Simulation summary

MnCo5 [Cmmm]
functional: WC
net moment: 1.49 μB/atom

NiPS3 [C2/m, No. 12], uniaxially strained by +3% along [100]
functional: r2SCAN+rVV10
net moment: 0.00 μB/atom